Simulation summary

* Al1 As4 In5 P2 (space group No. 156), neutral As vacancy (site 4 of 4), 48-atom supercell, referenced to the pure elements: r2SCAN+rVV10 (remark: doubtful) energy of formation 2.91 eV
* Be1 Hg1 Te4 Zn2 (space group No. 82), neutral Cu in an interstitial position, 32-atom supercell, referenced to the pure elements: DFT (r2SCAN) energy of formation 2.15 eV